First-principles data

According to hybrid DFT (HSE06), Rb2HgS2 (space group Ibam) has a calculated electronic band gap of 2.51 eV.